First-principles data

Within r2SCAN + SOC, RbTlSnF6 (P-31c) is found to have a spin splitting ΔEVB of 0.00 meV, a valence-band spin-splitting coefficient α of 0.00 eV Å, a conduction-band spin splitting Δc of 0.00 meV and a spin-splitting coefficient αCB of 0.00 eV Å. Within r2SCAN + SOC, C21H34O4SSi (P1) is found to have a spin splitting ΔEVB of 2 meV and a conduction-band spin splitting Δc of 1 meV. Within r2SCAN + SOC, MgZn₇O₈ (magnesium zinc oxide) (Cm) is found to have a spin splitting ΔEVB of 0.00 meV and a conduction-band spin splitting Δc of 0.00 meV. KYSnBr₆ (potassium yttrium tin bromide) (P3̄1c) was studied in r2SCAN + SOC, where its spin splitting ΔEVB equals 0.00 meV, its valence-band spin-splitting coefficient α equals 0.00 eV Å, its conduction-band spin splitting Δc equals 0.00 meV and its spin-splitting coefficient αCB equals 0.00 eV Å. Within r2SCAN + SOC, NaInBr₂ (sodium indium bromide) (Fd3̄m) is found to have a spin splitting ΔEVB of 0.00 meV, a valence-band spin-splitting coefficient α of 0.00 eV Å, a conduction-band spin splitting Δc of 0.00 meV and a spin-splitting coefficient αCB of 0.00 eV Å. Within r2SCAN + SOC, CaYAgTe3 (C2/m) is found to have a spin splitting ΔEVB of 0.00 meV, a valence-band spin-splitting coefficient α of 0.00 eV Å, a conduction-band spin splitting Δc of 0.00 meV and a spin-splitting coefficient αCB of 0.00 eV Å. MoS₂Se₂W (P6̄m2) was studied in r2SCAN + SOC, where its spin splitting ΔEVB equals 440 meV and its conduction-band spin splitting Δc equals 3 meV. Within r2SCAN + SOC, Ba₂ZrS₄ (barium zirconium sulfide) (P2₁/m) is found to have a spin splitting ΔEVB of 0.00 meV, a valence-band spin-splitting coefficient α of 0.00 eV Å, a conduction-band spin splitting Δc of 0.00 meV and a spin-splitting coefficient αCB of 0.00 eV Å. Tl2Ca3Br8 (C2/m) was studied in r2SCAN + SOC, where its spin splitting ΔEVB equals 0.00 meV, its valence-band spin-splitting coefficient α equals 0.00 eV Å, its conduction-band spin splitting Δc equals 0.00 meV and its spin-splitting coefficient αCB equals 0.00 eV Å. Within r2SCAN + SOC, CsYbBr₃ (cesium ytterbium bromide) (Pm3̄m) is found to have a spin splitting ΔEVB of 0.00 meV, a valence-band spin-splitting coefficient α of 0.00 eV Å, a conduction-band spin splitting Δc of 0.00 meV and a spin-splitting coefficient αCB of 0.00 eV Å. CsHgNbCl₆ (cesium mercury niobium chloride) (P312) was studied in r2SCAN + SOC, where its spin splitting ΔEVB equals 4 meV, its conduction-band spin splitting Δc equals 29 meV and its spin-splitting coefficient αCB equals 0.17 eV Å. Within r2SCAN + SOC, CdGa2I2Br2 (C2/m) is found to have a spin splitting ΔEVB of 0.00 meV, a valence-band spin-splitting coefficient α of 0.00 eV Å, a conduction-band spin splitting Δc of 0.00 meV and a spin-splitting coefficient αCB of 0.00 eV Å. GeLi₂S₄Si (Pmn2₁) was studied in r2SCAN + SOC, where its spin splitting ΔEVB equals 0.00 meV and its conduction-band spin splitting Δc equals 0.00 meV. Within r2SCAN + SOC, cesium hexachlorocerate(IV) (Cs₂CeCl₆) (P3̄m1) is found to have a spin splitting ΔEVB of 0.00 meV, a valence-band spin-splitting coefficient α of 0.00 eV Å, a conduction-band spin splitting Δc of 0.00 meV and a spin-splitting coefficient αCB of 0.00 eV Å. C13H13N3O3 (P-1) was studied in r2SCAN + SOC, where its spin splitting ΔEVB equals 0.00 meV, its valence-band spin-splitting coefficient α equals 0.00 eV Å, its conduction-band spin splitting Δc equals 0.00 meV and its spin-splitting coefficient αCB equals 0.00 eV Å. Au₂CsPS₄ (I222) was studied in r2SCAN + SOC, where its spin splitting ΔEVB equals 39 meV, its valence-band spin-splitting coefficient α equals 0.29 eV Å and its conduction-band spin splitting Δc equals 62 meV.